r2SCAN molecular dynamics predicts that one impact of a neutral 35 eV Ar atom on Br/Si(100)-(2×1) (two Br per dimer, one on each atom) (incident along the normal, aimed at a point 0.1 Å from the highest Si atom, on a line that passes 0.77 Å from Br 2.1 Å above the top and 0.10 Å from Si at the top, slab at 0 K, depths below the host's highest atom, negative above it) (remark: one trajectory, not a mean) has a potential energy change at 163.7 fs of 19.95 eV and a potential energy change at 499.7 fs of 14.30 eV. r2SCAN+rVV10 gives the reaction SiHCl3(g) → SiHCl2* + Cl* (dissociative adsorption) at the two atoms of one dimer (bare Si and bare Si) on Si(001) 2×1 surface, H-terminated away from the reaction site, with one Ga atom in the nearest top-layer site of the same kind not bonded to the reaction site (no H on Ga, 2.36 nm² cell) a bond distance of the new Si-Si bond in the product state of 2.34 angstrom and a r(Cl-Si), bond formed, in the product geometry of 2.08 angstrom. r2SCAN gives an O atom (bonded to 2 In, 1 Ga and 1 Zn; 3.33 Å from the defect) at an O vacancy (charge +2; the missing O was bonded to 1 In, 1 Ga and 2 Zn; nearest metals Zn at 2.6 Å, Zn at 2.9 Å, Ga at 3.1 Å, In at 3.1 Å and In at 3.4 Å) in a-InGaZnO (In:Ga:Zn = 3:1:2) (remark: such values missed their lab check; a learned potential made the glass; includes a lasting rearrangement of the glass) a ¹⁷O QCC (C_Q) of -2.37 MHz and an EFG tensor asymmetry of 0.43. DD-RSH-CAM predicts that Ag incorporated on the Y sublattice in cubic Y2O3 (on the 8a site with 6 O neighbours at a mean 2.28 Å) (remark: less sure for a partly filled d or f shell; a charge may not be stable; the carriers may be the host's own; the host's gap may be too wide) has an E(-2/-4) - E_VBM of 6.87 eV and an E_CBM - E(-2/-4) of 0.22 eV. rev-vdW-DF2 predicts that an ordered monolayer of the silanetriol C12H28O3Si (O-H* + R-Si(OH)3 → O-Si(OH)2R* + H2O, R = dodecyl) on β-Si3N4(0001) with 6.0 OH and 6.0 NH per nm² (4 molecules per nm², 2 per cell) (remark: this kind of calculation missed its lab check; the silanes aren't cross-linked) has a monolayer thickness (top atom of the uncoated surface to top atom of the molecules, excluding H) of 17.0 angstrom. r2SCAN+rVV10 on rev-vdW-DF2 geometries predicts that an ordered monolayer of the thiol C11H24S (R-SH → RS* + ½ H2, R = undecyl) on unmodified gold (111) (remark: this kind of calculation missed its lab check; without the metal adatoms that real thiolates bind; without the herringbone reconstruction) has an energetically most favorable coverage on a per-molecule basis (out of 3.92, 4.58 and 5.49) of 3.92 molecules/nm². PBEsol predicts that the band of the torsion of CH3 bonded to N (3 modes per cell) at the reacting site before the step O-Hf(C5H5)(NMe2)2* → O-HfH(C5H5)(NMe2)* + MeN=CH2 (earlier: HfCp(NMe2)3 binds at O-H and loses NMe2 as HNMe2) on (101) surface of α-cristobalite SiO2 with 4.9 Q³ silanols/nm² (1.6 nm² cell) (remark: not checked against measurements; less sure, as it couples to atoms that were held; rough, from few k-points) has an infrared band strength per cell, summed over the two in-plane axes of 150 km/mol. transition-state theory on PBE0-D3(BJ) predicts that the gas-phase reaction ZrEt4 + H2S → ZrEt3(SH) + C2H6 (remark: not checked against measurements; the barrier from the reactants' complex may be much higher) has a common logarithm of the pseudo-unimolecular rate constant in s⁻¹ at 200 °C with the co-reactant at 100 Pa of 1.3, a common logarithm of the pseudo-unimolecular rate constant in s⁻¹ at 300 °C with the co-reactant at 100 Pa of 1.3 and a common logarithm of the pseudo-unimolecular rate constant in s⁻¹ at 400 °C with the co-reactant at 100 Pa of 1.3.